## Cu$_2$O$_3$ (No. 43)
SCAN results
atomic volume: 9.7 Å³ per atom

## Hg$_3$Bi$_2$P$_4$ (No. 157)
r2SCAN+rVV10 results
atomic volume: 25.9 Å³ per atom